compound; system; functional; remark; result
the reaction Hf(N(CH3)2)4(NH2)* + H* → Hf(N(CH3)2)3(NH2)* + HN(CH3)2* on Hf/N-terminated HfN(100); -; r2SCAN+rVV10//rev-vdW-DF2; this method puts whole depositions too far uphill; reaction energy with each species adsorbed separately 0.33 eV
step MoO2Br2* + SiCl3* → MoO2Br* + SiBrCl3* on the Mo/Si-terminated (110) facet of tetragonal MoSi2; -; optB88-vdW//rev-vdW-DF2; this method puts whole depositions too far uphill; reaction energy with each species adsorbed separately 0.49 eV
Si0.5Ge0.5(100)-(2×1), with one F on each dimer atom; etch step F(g) → F (on its neighbour Si), with the surface's Si-Si parted (the first reaction of F• near the Ge-Si back bond of (*Ge)(*Si)(*SiF)GeF), near the site: one Si atom starts bonded to Si at 2.34, Si at 2.37, Si at 2.37, Ge at 2.40 Å, 1.22 nm² cell; r2SCAN+rVV10; "not checked against measurements; one random arrangement of the alloy"; E(product) − E(separated reactants) -3.40 eV
the reaction C2H2* → CHC* + H* on Co/Si-terminated CoSi2(110); -; rev-vdW-DF2; not checked against measurements; reaction energy with each species adsorbed separately 1.01 eV
the reaction CHCNH* → CHCN* + H* on Al/Cu-terminated η2-CuAl(001) (axes b < c < a); -; r2SCAN+rVV10//rev-vdW-DF2; not checked against measurements; reaction energy with each species adsorbed separately -0.26 eV
amorphous form of AlF3; ligand transfer F* + Hacac → acac* + HF, which hands acac to a top Al atom (originally bonded to 5 F), cell area 1.39 nm²; HSE06-D3(BJ)//r2SCAN+rVV10; "not checked against measurements; one site of one small amorphous model; the product has a lower form"; "ΔE (separated reactants → separated products) 0.54 eV; ΔE_des of the gaseous product 1.64 eV"
reaction tmm* → CH2CCH2* + CH2* on Al-terminated NiAl(100); tmm: trimethylenemethane; r2SCAN+rVV10//rev-vdW-DF2; not checked against measurements; reaction energy with each species adsorbed separately 0.26 eV
otherwise bare Ge(001)-(2×1); "reaction SbH* → Sb* + H* (decomposition of an adsorbed fragment; the group's H moves to a surface Ge atom that is three or more bonds from its site) bridging neighbouring atoms of two dimers in one row (Ge and Ge), surface supercell of 2.56 nm²"; rev-vdW-DF2//r2SCAN+rVV10; not checked against measurements; ΔrE -0.31 eV
the reaction H2O* + O* → 2 OH* on Ru(10-15) precovered with 8.9 O per nm²; 1.35 nm² cell; RPBE//rev-vdW-DF2; "not checked against measurements; the layer rearranges into a higher form than its reference, and a lower one may exist; the search may have missed a lower arrangement of the layer"; reaction energy with each species adsorbed separately -0.20 eV
vitreous GeS2; reaction S-S + H2O → S-OH + H-S of one molecule with one S-S bond, minimum encountered when sampling such bonds; PBE0-D3(BJ) on r2SCAN+rVV10 geometries; "the same calculation in r2SCAN+rVV10 missed its lab check on reaction energies; a learned potential made the glass"; energy of reaction from the separated gas molecule and glass, negative when energetically favored 0.67 eV
reaction Ta(NH2)Cp2* → TaCp2(NH)* + H* on N-terminated ε-TaN(10-11); -; r2SCAN+rVV10//rev-vdW-DF2; this method puts whole depositions too far uphill; reaction energy with each species adsorbed separately -1.60 eV
clean monoclinic ZrO2(001) surface; etch step HF(g) → F (on 1 Zr) + H (on 1 O), with the surface's Zr-O formed, and Zr-O parted (HF splitting its H-F bond, starting over Zr and O), in-plane cell area of 1.07 nm²; RPBE//r2SCAN+rVV10; "not checked against measurements; the surface is metastable, as it has a lower form"; E(product) − E(separated reactants) -2.25 eV
bare bixbyite In2O3(111); ligand transfer O* + POCl3 → O-POCl2* + Cl*, which hands Cl to a top In atom (originally bonded to 5 O), 1.78 nm² cell; RPBE//r2SCAN+rVV10; "not checked against measurements; the ligand ends on another atom"; "E(product) − E(separated reactants) -1.49 eV; reaction energy from the separated reactants to the product, at the best site found -1.78 eV"
the reaction SiBr* + H* → HBr* + Si* on Si-terminated Mo5Si3(110); -; r2SCAN+rVV10//rev-vdW-DF2; not checked against measurements; reaction energy with each species adsorbed separately 1.91 eV
β-Si3N4(0001) with 6.0 NH2 and 6.0 NH per nm²; etch step (*N)2(*NH)SiF + HCl(g) → (*N)(*NH)SiClF + *NH (HCl breaking the Si-N back bond (to *N)), 1.50 nm² cell; ωB97M-V//r2SCAN+rVV10; not checked against measurements; "E(product) − E(separated reactants) 1.32 eV; reaction energy from the separated reactants to the product, at the best site found 0.57 eV"
clean m-HfO2(001); etch step SF4(g) → F (on 1 Hf) + F (on 2 Hf) + SF2 (on 1 O), with the surface's Hf-O parted (SF4 breaking its S-F bond), cell area 1.06 nm²; HSE06-D3(BJ)//r2SCAN+rVV10; "not checked against measurements; the surface is metastable, as it has a lower form"; E(product) − E(separated reactants) -4.93 eV
H-transfer step from adsorbed SiH2(CH3)2 to the Co(0001) surface, SiH2(CH3)2* → SiH(CH3)2* + H*; -; rev-vdW-DF2; not checked against measurements; reaction energy with each species adsorbed separately -1.71 eV
vitreous Hf2Si2O5N2; reaction Hf-O + NH3 → Hf-NH2 + H-O of one molecule with one Hf-O bond, one Hf–O bond (2.24 Å, chosen for a low saddle-point energy), Hf under attack 6-fold coordinated by O, leaving O shared by 1 Si and 2 Hf at 98° and 142° to the bond; r2SCAN+rVV10; "this method missed its lab check on reaction energies; a learned potential made the glass; other bonds change too; the search is unsure in glasses with a metal; includes a lasting rearrangement of the glass"; energy of reaction from the separated gas molecule and glass, negative when energetically favored -0.52 eV
reaction Ru(CO)2* → Ru(CO)* + CO* on Ru/Si-terminated CsCl-type RuSi(110) precovered with 8.2 SiCl per nm²; A = 0.97 nm²; rev-vdW-DF2; "this method puts whole depositions too far uphill; the surface itself rearranges; the layer rearranges into a higher form than its reference, and a lower one may exist; the layer rearranges into a lower form than its reference; the layer has a lower arrangement that the search missed; the search may have missed a lower arrangement of the layer; the layer is metastable"; reaction energy with each species adsorbed separately -2.77 eV
hydrogenated amorphous carbon (a-C:H, 36 at.% H, C96H54 cell); reaction C-C + HBr → C-Br + H-C of one molecule with one C-C bond, at one representative 1.58 Å bond, attacked C coordinated to 2 H and 2 C, leaving C coordinated to 1 H and 3 C at 101°, 106° and 113° to that bond; rev-vdW-DF2 on r2SCAN+rVV10 geometries; "the same calculation in r2SCAN+rVV10 missed its lab check on reaction energies; the glass is a bond-switching model"; energy of reaction from the separated gas molecule and glass, negative when energetically favored -0.05 eV
reaction Al(hfac)Cl2* → AlCl2* + hfac* on Al/Cu-terminated θ-CuAl2(101); hfac: hexafluoroacetylacetonate; RPBE//rev-vdW-DF2; "this method puts whole depositions too far uphill; the surface itself rearranges"; reaction energy with each species adsorbed separately 0.71 eV
amorphous SiO2 with a surface OH concentration of 4.1 per nm²; "reaction O-H* + O-Cu(dmap)* → (O)2Cu* + Hdmap (later ligand exchange; following O-H* + Cu(dmap)2 → O-Cu(dmap)* + Hdmap; the grafted Cu is bonded to one O of the surface; dmap = 1-dimethylamino-2-propoxo), surface supercell of 1.45 nm²"; rev-vdW-DF2//r2SCAN+rVV10; "not checked against measurements; one patch of a glass that a learned potential made"; reaction energy including product desorption, at the best site found 2.34 eV
otherwise H-covered 2×1 surface of 3C-SiC(001); reaction H(g) + F* → HF(g) (abstraction by a radical) at a surface Si atom, H* on an Si next to the site, 1.52 nm² cell; RPBE//r2SCAN+rVV10; not checked against measurements; energy of the separated products relative to the separated reactants -0.04 eV
dissociation of adsorbed CpH into adsorbed Cp and H on Al/Ru-terminated RuAl(110); -; r2SCAN+rVV10//rev-vdW-DF2; "not checked against measurements; the slab's lower magnetic state isn't used"; reaction energy with each species adsorbed separately -0.55 eV
SiHCl3(ads) → SiHCl2(ads) + Cl(ads) on C54 TiSi2(111) (Si termination, CH3CH(CH3)O precoverage 4.4 nm⁻²); A = 1.36 nm²; r2SCAN+rVV10//rev-vdW-DF2; "not checked against measurements; the surface itself rearranges; the layer rearranges into a lower form than its reference; the layer rearranges into a higher form than its reference, and a lower one may exist; an adsorbed state may be short-lived; the layer has a lower arrangement that the search missed; the search may have missed a lower arrangement of the layer"; reaction energy with each species adsorbed separately 0.83 eV
amorphous Al2O3 (bare surface); "etch step *OH + *OH → *O + H2O(g) (H2O forming from OH and a neighbouring OH; once the site has reacted with 2 HCl), reacting O (initial bonds H 0.97, Al 1.85, Al 1.88, Al 2.40 Å, 0.97 Å bond broken), 1.11 nm² cell area"; rev-vdW-DF2//r2SCAN+rVV10; "not checked against measurements; one patch of a glass that a learned potential made; the initial surface may have a lower form"; "rxn energy (to sep. products) 2.03 eV; ΔE_rxn to the adsorbed (pre-desorption) products 1.19 eV"
bare monoclinic WO3(001); reaction H2 → H* + H* (dissociative adsorption), surface supercell of 1.08 nm²; r2SCAN+rVV10; "not checked against measurements; charge probably enters the slab's conduction band, so it's sensitive to the k-mesh and method"; reaction energy at the most stable site found, from separated reactants to product -0.45 eV
OH-terminated anatase TiO2(001) with 4.7 terminal OH groups per nm²; reaction O-H* + ZrCp(NMe2)3 → O-Zr(C5H5)(NMe2)2* + HNMe2 (first ligand exchange), surface supercell of 1.28 nm²; RPBE//r2SCAN+rVV10; not checked against measurements; "energy of the separated products relative to the separated reactants -0.47 eV; ΔE_rxn from the separated reactants to the separated products, at the most favourable site found -0.79 eV; reaction energy to the adsorbed product state, referenced to the separated reactants, before desorption 0.48 eV; energy of desorption of the gaseous product -0.95 eV"
surface step BH3* + I* → BH2* + HI* on an Mo(110) slab carrying 6.2 preadsorbed I atoms per nm²; A = 1.12 nm²; rev-vdW-DF2; not checked against measurements; reaction energy with each species adsorbed separately 1.76 eV
surface step TiCl* + H* → Ti* + HCl* on Ti5Si3(0001) terminated by both Si and Ti; -; rev-vdW-DF2; "this method puts whole depositions too far uphill; the program warned about an electronic state"; reaction energy with each species adsorbed separately 3.29 eV
CHCHCHC* → CCHCHC* + H* on the Al-terminated Ni2Al3(10-11) surface; -; optB88-vdW//rev-vdW-DF2; not checked against measurements; reaction energy with each species adsorbed separately 0.38 eV
the reaction SiH3CH3* → CH3* + SiH3* on Co/Si-terminated CoSi(100) precovered with 6.8 CH3 per nm²; 1.17 nm² cell; r2SCAN+rVV10//rev-vdW-DF2; "not checked against measurements; the layer rearranges into a higher form than its reference, and a lower one may exist; the slab's lower magnetic state isn't used"; reaction energy with each species adsorbed separately 0.60 eV